Calculated properties

Task: estimate the r2SCAN meta-GGA result for calcite-type iron borate (uniaxially strained by -1% along [0001]) (remark: doubtful).
Answer: electron effective mass m* 3.75 m_0

Task: estimate the WC result for K2NiF4-type Rb2NiF4 (ferromagnetic alignment).
Answer: mean atomic volume 16 Å³ per atom

Q: What does MACE-MPA-0 (machine-learned potential) give for ordered GeS0.5Te0.5 [R3m] (+0.75% biaxial strain parallel to (0001))?
A: The strain energy is 0.475 meV per atom and the direction-averaged in-plane stress σip (positive for tension) is 0.409 GPa.

Q: What does HSE06+D3 give for C2H7N3O2 [P-1] (+1.2% biaxial strain parallel to (010))?
A: The electron effective mass m* is 3.20 m_0.

Task: estimate the r2SCAN meta-GGA result for Al3 Ga2 In1 N6 [P1].
Answer: strong optical absorption onset E_onset at 10 μm⁻¹ 4.096 eV, reflectivity R(λ = 589 nm) 15.90 %, 589 nm refractive index 2.326, optical extinction coefficient at a wavelength of 589 nm 0.000, 193 nm refractive index 2.944 and optical extinction coefficient at a wavelength of 193 nm 0.937

Q: What does rev-vdW-DF2 give for Hf2 O1 Zn1 [Cmcm]?
A: The N(E) within ~0.2 eV of EF is 0.479 states/eV per atom.

Task: estimate the SevenNet-0 (machine-learned potential) result for Al4 Ni1 Pt2 [C2/m].
Answer: Voigt–Reuss–Hill shear modulus 28.00 GPa, VRH-averaged elastic modulus E 77.96 GPa, VRH Poisson's ratio 0.392, longitudinal sound speed in the polycrystalline material 4.281 km/s, vt (polycrystal) 1.802 km/s and Debye temperature from elastic constants 244.3 K

Task: estimate the GGA-PBEsol result for thallium hexafluoroantimonate [R-3].
Answer: formation energy per atom -2.3 eV/atom

Task: estimate the r2SCAN meta-GGA result for Bi5 In1 Sr2 [Cmmm].
Answer: N(E) within ~0.2 eV of EF 0.586 states/eV per atom

Q: What does MN12-SX give for Ag6 Al1 Ni1 [P4/mmm]?
A: The N(E) within ~0.2 eV of EF is 0.301 states/eV per atom.

Task: estimate the HSE06+D3(BJ) result for C14H8S6 [P21/c] (at a pressure of 3 GPa) (remark: doubtful: the cell isn't fully relaxed; without LO-TO splitting).
Answer: ω_max(Γ) 3330 1/cm

Q: What does GGA-PBEsol give for Pd1 Pt1 Ru6 [Fm-3m] (fixed Fe6PtPd cell)?
A: The N(E) within ~0.2 eV of EF is 0.901 states/eV per atom.

Q: What does DFT-LDA give for Al4As3Sb [P-4m2]?
A: The calculated Eg is 0.9 eV.

Q: What does SCAN give for Ir2 Ru1 Ti1 [P4/mmm]?
A: The N(E) within ~0.2 eV of EF is 0.907 states/eV per atom and the mean carrier speed at the Fermi energy is 4.508 10⁵ m/s.

Task: estimate the r2SCAN meta-GGA result for BaHfSe3 [Amm2].
Answer: mean atomic volume 28 Å³ per atom

Q: What does PBEsol+DMFT give for Ni4In5 [I4/mmm]?
A: The largest screened d-shell local moment in the paramagnetic phase is 0.122 Bohr magnetons, the largest instantaneous d-electron local moment is 0.983 Bohr magnetons and the QP mass enhancement is 1.536.